GeMg2O6Sn [Cc], +1.5% biaxial strain in the (100) plane, other dimensions held / MACE-MPA-0 (machine-learned potential) / total energy per atom referenced to zero strain: 3.295 meV atom⁻¹ / average of the two in-plane principal stresses (tension taken as positive): 2.551 GPa
CGe4Si4Ta [R3m] / PET-MAD-S 1.6 (machine-learned potential) / V/N: 19.3 Å3/atom
Ho3Fe2Ga9 [C2/m] / PBE / V/N: 17.5 Å3/atom
bismuth vanadate [Cmmm] / PBEsol / ρ: 7.071 g/cm^3 / avg. NN distance r_NN: 1.941 Å / lattice parameter along the a axis: 6.979 Å / unit-cell parameter b: 7.037 Å / c lattice constant: 3.098 Å / mean distance d_avg of the 6 nearest atoms from the Bi site: 2.292 Å; vs measured: BiVO4 (pucherite, Pbcn): density 6.63 g/cm³ (calculated from unit cell, X-ray)
HfC [Fm-3m], on the lattice of TaC / MACE-MPA-0 (machine-learned potential) (remark: without LO-TO splitting) / highest Γ-point phonon frequency: 497 cm-1
Co4ZnPb [P-6m2] / PET-OMat-S (machine-learned potential) (remark: without LO-TO splitting) / highest Γ-point phonon frequency: 253 cm-1
ordered Mg0.5Cd0.5O [P3m1] / AM05 / C33: 169.6 GPa / C44: 27.13 GPa / Voigt-Reuss-Hill Poisson ratio ν_VRH: 0.373 / polycrystalline P-wave velocity: 5.428 km s⁻¹ / transverse elastic wave velocity in the polycrystal: 2.445 km s⁻¹ / Debye temperature from elastic constants: 338.0 K
cubic perovskite potassium manganese fluoride / PBEsol / calculated energy band gap: 2.37 eV
Au2Ga5 [I4/mmm], at 8 GPa / PBE / lattice parameter along the a axis: 2.963 Å / c lattice constant: 26.59 Å / ρ: 10.56 g/cm^3 / avg. NN distance r_NN: 2.816 Å / mean distance d_avg of the 12 nearest atoms from the Ga site: 2.878 Å
TaMoGe2Si2 [Cm] / PET-OMAD-S (machine-learned potential) / Voigt–Reuss–Hill shear modulus: 123.3 GPa / VRH-averaged elastic modulus E: 298.4 GPa
Ge2Si3Sn [P3m1], +0.5% uniaxial strain along [0001] / PBEsol / density of electronic states g(E) within roughly 0.2 eV on either side of the Fermi level: 0.086 states/eV per atom
GeIn2O7Si [Cm] / mBJ / conduction-band effective mass: 0.40 m0